K5AgPb3I12 (Pm); HSEsol; volume 47.1 A^3/atom
AgBi3 (Imm2), (010) surface; r2SCAN; H adsorption energy (r2SCAN) 0.48 eV; Cl adsorption energy (r2SCAN) -0.45 eV; r2SCAN adsorption energy of H relative to that of Cl 0.93 eV
Ti13Se12S14 (P-3m1); LDA; ΔHf -1.26 eV atom⁻¹
WTi4N5 (I4/m); r2SCAN; volume 9.6 A^3/atom
NaSi4As5 (P21/m); r²SCAN+rVV10; volume 23.9 A^3/atom
Sn16PbCd7Mg8P32 (P-4), (110) surface plane; r2SCAN; specific surface energy 0.70 J m-2
Zn2As2O7 (Fdd2); Slack's formula on r²SCAN's elastic constants; κ_lat at room temperature from Slack's equation 2.1 W m⁻¹ K⁻¹
TlDy15O23(O2) (P1), (113) surface; r2SCAN; specific surface energy 1.04 J m-2
Mn3O8Te2 (C2/c); r²SCAN+U+rVV10; shear modulus 25 GPa; elastic modulus (E) 65 GPa
Ir7Ca4As6 (Im-3m); r2SCAN; volume 17.1 A^3/atom
Cr4ZrN5 (C2/m), (31-2) surface; r2SCAN; specific surface energy 1.36 J m-2
NaLa2FeO6 (P21/c); r²SCAN+U; shear modulus 58 GPa; elastic modulus (E) 147 GPa
Ga2Ca3Te2O12 (I41/acd); r2SCAN; shear modulus 58 GPa; elastic modulus (E) 145 GPa
HgI2-type ZnCl2; r²SCAN+U, scaled to measurement; r2SCAN+U-derived photon energy of Mn(II) emission 2.39 eV
MgTb2S4 (Fd-3m); r2SCAN; ΔHf -2.18 eV atom⁻¹
RhAgO3 (R-3); r2SCAN; magnetization M 0.00 μB per atom
AlInNiBr6 (P21/m); r2SCAN; density ρ 3.58 g/cc; E_compound − E_competing phases 65 meV atom⁻¹; cohesive energy of the solid 3.01 eV atom⁻¹
RbGeOF (Pna21), (010) surface plane; r2SCAN; E_vac − E_VBM 3.78 eV
FeMnZrHfSi2 (Pmc21); r2SCAN (remark: the magnetic order is undecided); maximum on-site magnetic moment 2.91 Bohr magnetons; magnetization 0.59 T; modulus of the electron spin polarization P(EF) 25 %; FM stabilisation energy against the most favourable competing order 1 meV per magnetic atom
CdBON (R-3c); r2SCAN; magnetization M 0.00 μB per atom
Mn3N4 (Pnma), (100) surface plane; r2SCAN; specific surface energy 1.59 J m-2
Ti2Cs2O5 (C2/m), (001) surface plane; r²SCAN+U+rVV10; E_vac − E_VBM 4.73 eV
BiTeO3I (Pmn21); HSE06; calculated E_gap 3.51 eV
LaPt4Hg (P63mc), (10-10) surface; r2SCAN; work function Φ 3.78 eV